First-principles data

- Fe5Ge2 in C2/m: r2SCAN meta-GGA net magnetic moment μ 1.87 Bohr magnetons per atom
- CaMo5O8 in P21/c: r2SCAN meta-GGA net magnetic moment μ 0.00 Bohr magnetons per atom